First-principles data

NH2NH adsorbed on Ru(0001) precovered with 1.3 (EtCp) per nm², 1.59 nm² cell by r2SCAN+rVV10//rev-vdW-DF2 (remark: the same calculation in rev-vdW-DF2 missed its lab check on clean surfaces; the clean surface's cell may differ in width) → coverage-induced change in adsorption energy from the clean surface (positive if weaker) 0.25 eV
MoO2(acac)2 adsorbed on Mo(110) precovered with 11.4 Si per nm², 1.75 nm² cell, acac: acetylacetonate by r2SCAN+rVV10//rev-vdW-DF2 (remark: the same calculation in rev-vdW-DF2 missed its lab check on clean surfaces; an adsorbed state may be short-lived; it binds differently on the clean surface) → coverage-induced change in adsorption energy from the clean surface (positive if weaker) 2.76 eV
Rh(CH3NC(CH3)NCH2)(CO)2 adsorbed on Rh(111) precovered with 23.5 B per nm², 1.57 nm² cell by r2SCAN+rVV10//rev-vdW-DF2 (remark: the same calculation in rev-vdW-DF2 missed its lab check on clean surfaces; the surface itself rearranges; the layer rearranges into a lower form than its reference; an adsorbed state may be short-lived; a bond is so stretched that an adsorbate may be little more than its pieces; a ligand is bound by another atom than usual; the search may have missed a lower arrangement of the layer; the slab's lower magnetic state isn't used; it binds differently on the clean surface) → coverage-induced change in adsorption energy from the clean surface (positive if weaker) 0.36 eV
O2 on MeCp-covered Ir(111) (MeCp coverage 1.2 nm⁻²), 1.61 nm² cell by optB88-vdW//rev-vdW-DF2 (remark: the same calculation in rev-vdW-DF2 missed its lab check on clean surfaces; the clean surface's cell may differ in width) → coverage-induced change in adsorption energy from the clean surface (positive if weaker) -0.16 eV
atomic Si adsorbed on Ni/Si-terminated NiSi(111) precovered with 2.6 Si per nm², 1.54 nm² cell by r2SCAN+rVV10//rev-vdW-DF2 (remark: the same calculation in rev-vdW-DF2 missed its lab check on clean surfaces; the clean surface's cell may differ in width) → coverage-induced change in adsorption energy from the clean surface (positive if weaker) 1.14 eV
atomic C adsorbed on Al/Sc-terminated Al3Sc(111) precovered with 13.8 Al per nm², 1.16 nm² cell by r2SCAN+rVV10//rev-vdW-DF2 (remark: the same calculation in rev-vdW-DF2 missed its lab check on clean surfaces; an adsorbed atom has sunk below the surface) → coverage-induced change in adsorption energy from the clean surface (positive if weaker) -0.13 eV
Ni(Me-amd)2 adsorbed on Al/Ni-terminated NiAl(110) precovered with 4.9 CN per nm², 1.64 nm² cell, Me-amd: N,N'-dimethylacetamidinate by r2SCAN+rVV10//rev-vdW-DF2 (remark: the same calculation in rev-vdW-DF2 missed its lab check on clean surfaces; it binds differently on the clean surface) → coverage-induced change in adsorption energy from the clean surface (positive if weaker) 0.11 eV
SiH3SiH2 adsorbed on Si-terminated CoSi2(111) precovered with 5.4 SiCl per nm², 1.12 nm² cell by RPBE//rev-vdW-DF2 (remark: the same calculation in rev-vdW-DF2 missed its lab check on clean surfaces; a bond is so stretched that an adsorbate may be little more than its pieces) → coverage-induced change in adsorption energy from the clean surface (positive if weaker) 0.79 eV
tmeda adsorbed on Co/Si-terminated CoSi(100) precovered with 15.4 Si per nm², 1.56 nm² cell, tmeda: tetramethylethylenediamine by optB88-vdW//rev-vdW-DF2 (remark: the same calculation in rev-vdW-DF2 missed its lab check on clean surfaces; the surface itself rearranges; an adsorbed state may be short-lived; the layer is metastable; the clean surface's cell may differ in width) → coverage-induced change in adsorption energy from the clean surface (positive if weaker) 0.62 eV
PF3/MoSi2(112) adsorption system (tetragonal phase, Si-terminated, 15.7 Si/nm² preadsorbed), 1.65 nm² cell by RPBE//rev-vdW-DF2 (remark: the same calculation in rev-vdW-DF2 missed its lab check on clean surfaces; the search may have missed a lower arrangement of the layer; the layer is metastable; the clean surface's cell may differ in width) → coverage-induced change in adsorption energy from the clean surface (positive if weaker) -0.06 eV